| Crystal | System | Theory | Remark | Result |
|---|---|---|---|---|
| InGaZnO$_{4}$ in a low-density amorphous state at 5.53 g/cm³ | In atom (neighbours O at 2.08, 2.10, 2.14 and 2.24 Å; nearest metal In at 3.26 Å; 2.17 Å from the defect) at an O vacancy (charge +1; the missing O was bonded to 2 In and 2 Zn; nearest metals In at 1.9 Å, In at 2.2 Å, Zn at 2.4 Å, Zn at 3.1 Å and Zn at 3.6 Å) | HSE06 on r²SCAN geometries | a learned potential made the glass; this form is never the stable one in HSE06 | s-orbital spin population in the atom's PAW sphere 0.038 electrons; p spin population ρ$_{p}$ inside the atom's PAW sphere 0.017 electrons; d-projected spin population within the atomic PAW sphere 0.003 electrons |
| amorphous mixed oxide of indium, gallium and zinc in the atomic proportions 1:1:2 | Zn atom (neighbours O at 2.04, 2.09, 2.11, 2.12 and 2.17 Å; H at 1.75 Å; nearest metal In at 3.00 Å; 1.75 Å from the defect) at interstitial H (charge 0; as H on metal; nearest metals Zn at 1.7 Å, Zn at 2.3 Å, In at 2.7 Å, Ga at 2.7 Å and Zn at 3.0 Å) | HSE06 on r²SCAN geometries | a learned potential made the glass; this form is never the stable one in HSE06 | s-orbital spin population in the atom's PAW sphere -0.005 electrons; p spin population ρ$_{p}$ inside the atom's PAW sphere 0.012 electrons; d-projected spin population within the atomic PAW sphere 0.052 electrons |
| Ga$_{2}$O$_{3}$ in the amorphous state | Ga atom (neighbours O at 1.86, 1.96, 1.97, 2.03, 2.13 and 2.22 Å; nearest metal Ga at 2.93 Å; 3.04 Å from the defect) at interstitial H (charge 0; as H on metal; nearest metals Ga at 1.8 Å, Ga at 2.3 Å, Ga at 2.7 Å, Ga at 3.0 Å and Ga at 3.0 Å) | HSE06 on r²SCAN geometries | a learned potential made the glass; this form is never the stable one in HSE06 | s-orbital spin population in the atom's PAW sphere -0.001 electrons; p spin population ρ$_{p}$ inside the atom's PAW sphere -0.001 electrons; d-projected spin population within the atomic PAW sphere 0.000 electrons |
| amorphous In-Ga-Zn oxide (In:Ga:Zn = 1:3:2) | Ga atom (neighbours O at 1.81, 1.84, 1.86 and 1.87 Å; nearest metal Ga at 3.11 Å; 4.71 Å from the defect) at an O vacancy holding one H (charge 0; as H on metal; the missing O was bonded to 2 Ga and 1 Zn; nearest metals Ga at 1.6 Å, Ga at 1.9 Å, Zn at 2.2 Å, Ga at 3.2 Å and Ga at 3.3 Å) | LAK on r²SCAN geometries | a learned potential made the glass; this form is never the stable one in HSE06 | s-orbital spin population in the atom's PAW sphere 0.002 electrons; p spin population ρ$_{p}$ inside the atom's PAW sphere 0.002 electrons; d-projected spin population within the atomic PAW sphere 0.001 electrons |
| amorphous In-Ga-Zn oxide (In:Ga:Zn = 5:1:6) | In atom (neighbours O at 2.07, 2.07, 2.13, 2.20 and 2.31 Å; nearest metal Ga at 3.21 Å; 3.05 Å from the defect) at interstitial H (charge 0; as H on metal; nearest metals Zn at 1.7 Å, Zn at 1.8 Å, Ga at 2.9 Å, In at 3.0 Å and Zn at 3.1 Å) | LAK on r²SCAN geometries | a learned potential made the glass; the structure isn't a minimum in HSE06; this form is never the stable one in HSE06 | s-orbital spin population in the atom's PAW sphere -0.002 electrons; p spin population ρ$_{p}$ inside the atom's PAW sphere -0.002 electrons; d-projected spin population within the atomic PAW sphere 0.000 electrons |
| amorphous mixed oxide of indium, gallium and zinc in the atomic proportions 1:4:1 | In atom (neighbours O at 2.08, 2.10, 2.13, 2.15 and 2.26 Å; nearest metal Ga at 3.10 Å; 6.3 Å from the defect) at an O vacancy holding one H (charge 0; as H on metal; the missing O was bonded to 3 Ga; nearest metals Ga at 1.8 Å, Ga at 2.0 Å, Ga at 2.3 Å, In at 2.9 Å and Zn at 3.1 Å) | HSE06 on r²SCAN geometries | a learned potential made the glass; the structure isn't a minimum in HSE06; this form is never the stable one in HSE06 | s-orbital spin population in the atom's PAW sphere 0.002 electrons; p spin population ρ$_{p}$ inside the atom's PAW sphere 0.001 electrons; d-projected spin population within the atomic PAW sphere 0.000 electrons |
| Ga-Zn-O in the amorphous phase (Ga:Zn at. ratio 5:1) | H atom (neighbours Ga at 1.56 Å (which has 3 O), Zn at 1.98 Å (4 O), Zn at 2.03 Å (4 O); nearest O at 2.36 and 2.45 Å) at an O vacancy holding one H (charge 0; as H on metal; the missing O was bonded to 2 Ga and 2 Zn; nearest metals Zn at 1.8 Å, Ga at 1.9 Å, Zn at 2.2 Å, Ga at 2.3 Å and Ga at 3.2 Å) | r2SCAN meta-GGA | a learned potential made the glass; this form is never the stable one in HSE06 | s-orbital spin population in the atom's PAW sphere 0.003 electrons |
| amorphous mixed oxide of indium, gallium and zinc in the atomic proportions 2:1:2 | H atom (neighbours Zn at 1.74 Å (which has 4 O), Zn at 1.95 Å (4 O); nearest O at 2.37 and 2.44 Å) with the most spin in its sphere at interstitial H (charge 0; as H on metal; nearest metals Zn at 1.7 Å, Zn at 2.0 Å, In at 3.1 Å, Ga at 3.1 Å and Zn at 3.3 Å) | HSE06 on r²SCAN geometries | a learned potential made the glass; the structure isn't a minimum in HSE06; this form is never the stable one in HSE06 | s-orbital spin population in the atom's PAW sphere 0.222 electrons |
| amorphous Ga-Zn oxide (Ga:Zn = 1:5) | Zn atom (neighbours O at 1.87 and 1.89 Å; nearest metal Zn at 2.64 Å; 1.74 Å from the defect) with the most spin in its sphere at an O vacancy (charge +1; the missing O was bonded to 4 Zn; nearest metals Zn at 1.7 Å, Zn at 1.9 Å, Zn at 2.1 Å, Zn at 2.5 Å and Zn at 3.4 Å) | HSE06 on r²SCAN geometries | a learned potential made the glass; this form is never the stable one in HSE06 | s-orbital spin population in the atom's PAW sphere 0.054 electrons; p spin population ρ$_{p}$ inside the atom's PAW sphere 0.063 electrons; d-projected spin population within the atomic PAW sphere 0.015 electrons |
| amorphous mixed oxide of indium, gallium and zinc in the atomic proportions 3:1:1 | In atom (neighbours O at 2.05, 2.11, 2.21 and 2.27 Å; nearest metal Zn at 2.79 Å; 2.06 Å from the defect) with the most spin in its sphere at an O vacancy (charge +1; the missing O was bonded to 2 In and 2 Zn; nearest metals Zn at 1.7 Å, In at 2.1 Å, Zn at 2.3 Å, In at 2.4 Å and In at 3.8 Å) | r2SCAN meta-GGA | a learned potential made the glass; it may ionize in a larger cell; this form is never the stable one in HSE06 | s-orbital spin population in the atom's PAW sphere 0.079 electrons; p spin population ρ$_{p}$ inside the atom's PAW sphere 0.054 electrons; d-projected spin population within the atomic PAW sphere 0.011 electrons |
| amorphous mixed oxide of indium, gallium and zinc in the atomic proportions 1:3:6 | Ga atom (neighbours O at 1.87, 1.88 and 1.97 Å; nearest metal Ga at 2.63 Å; 1.12 Å from the defect) with the most spin in its sphere at an O vacancy (charge +1; the missing O was bonded to 2 Ga and 1 Zn; nearest metals Ga at 1.1 Å, Ga at 2.1 Å, Zn at 2.4 Å, Zn at 3.1 Å and Zn at 3.6 Å) | LAK on r²SCAN geometries | a learned potential made the glass; this form is never the stable one in HSE06 | s-orbital spin population in the atom's PAW sphere 0.050 electrons; p spin population ρ$_{p}$ inside the atom's PAW sphere 0.083 electrons; d-projected spin population within the atomic PAW sphere 0.019 electrons |
| amorphous mixed oxide of indium, gallium and zinc in the atomic proportions 2:1:1 | O atom (neighbours Zn at 2.02 Å (which has 4 O), In at 2.08 Å (4 O), In at 2.11 Å (4 O), In at 2.25 Å (6 O); 2.39 Å from the defect) at an O vacancy (charge +1; the missing O was bonded to 3 In and 1 Zn; nearest metals In at 1.4 Å, In at 2.5 Å, In at 2.6 Å, Zn at 2.6 Å and Zn at 3.6 Å) | r2SCAN meta-GGA | a learned potential made the glass; it may ionize in a larger cell; this form is never the stable one in HSE06 | s-orbital spin population in the atom's PAW sphere 0.010 electrons; p spin population ρ$_{p}$ inside the atom's PAW sphere 0.048 electrons |